PBE gives Gd2CuMnO6 (P21/c) a site magnetic moment (max.) of 6.79 μ_B, a μ_0M_s of 1.22 T, an unsigned degree of spin polarisation at EF of 100 % and an energy change from FM to the most stable non-FM ordering of -5 meV per magnetic atom.
PBEsol gives Lu3Co14Pd11 (P4/mmm) (remark: the magnetic order is undecided) a site magnetic moment (max.) of 1.89 μ_B, a μ_0M_s of 0.79 T, an unsigned degree of spin polarisation at EF of 66 % and an energy change from FM to the most stable non-FM ordering of 0.0 meV per magnetic atom.
r²SCAN+U gives MnO(OH) (manganese oxyhydroxide) (C2/c) (remark: the magnetic order is undecided) a site magnetic moment (max.) of 3.41 μ_B, a μ_0M_s of 1.17 T and an energy change from FM to the most stable non-FM ordering of 0.1 meV per magnetic atom.
PBE gives Al1 Mn2 (P6/mmm) a site magnetic moment (max.) of 2.27 μ_B, a μ_0M_s of 0.00 T, an unsigned degree of spin polarisation at EF of 0.0 % and an energy change from FM to the most stable non-FM ordering of -131 meV per magnetic atom.
r²SCAN predicts that B1 Fe1 Mo1 (Pnma) has a site magnetic moment (max.) of 2.15 μ_B, a μ_0M_s of 0.00 T, an unsigned degree of spin polarisation at EF of 0.0 % and an energy change from FM to the most stable non-FM ordering of -56 meV per magnetic atom.
r²SCAN predicts that B6 Eu1 Nb1 V1 (P6mm) has a site magnetic moment (max.) of 6.55 μ_B, a μ_0M_s of 0.00 T, an unsigned degree of spin polarisation at EF of 0.0 % and an energy change from FM to the most stable non-FM ordering of -19 meV per magnetic atom.
r²SCAN gives Ga2 Mn2 Th1 (I4/mmm) a site magnetic moment (max.) of 3.71 μ_B, a μ_0M_s of 0.00 T, an unsigned degree of spin polarisation at EF of 0.0 % and an energy change from FM to the most stable non-FM ordering of -161.4 meV per magnetic atom.
r²SCAN gives As2 Ca1 Fe1 Rh1 (I-4m2) a site magnetic moment (max.) of 2.62 μ_B, a μ_0M_s of 0.00 T, an unsigned degree of spin polarisation at EF of 0.0 % and an energy change from FM to the most stable non-FM ordering of -134 meV per magnetic atom.
r²SCAN+rVV10 gives LiFeCl3 (Amm2) a site magnetic moment (max.) of 3.52 μ_B, a μ_0M_s of 0.24 T and an energy change from FM to the most stable non-FM ordering of -15 meV per magnetic atom.
r²SCAN+U predicts that Ni1 O4 U1 (I-4m2) has a site magnetic moment (max.) of 1.66 μ_B, a μ_0M_s of 0.00 T and an energy change from FM to the most stable non-FM ordering of -32 meV per magnetic atom.
PBE gives Cr1 Pd1 Pt1 (P4/mmm) a site magnetic moment (max.) of 2.97 μ_B, a μ_0M_s of 0.00 T and an unsigned degree of spin polarisation at EF of 0.0 %.
r²SCAN predicts that As2 Au1 Gd2 (P6_3/mmc) has a site magnetic moment (max.) of 7.08 μ_B, a μ_0M_s of 0.00 T, an unsigned degree of spin polarisation at EF of 0.0 % and an energy change from FM to the most stable non-FM ordering of 0.0 meV per magnetic atom.